1. Pd<sub>8</sub>NbTi in P4/m: hybrid DFT (HSE06) cell volume per atom 15.0 Å³/atom